First-principles data

rhombohedral Zn5S2SeTe2 (R3m), +1% uniaxial strain along [1-100] by GGA-PBEsol -> computed smallest direct gap 0.295 eV